Formula; Space group; Method; Lattice angle β of the conventional cell [degrees]
Fe4Sc4Si3Ge; Pm, no. 6; DFT-r2SCAN; 90.59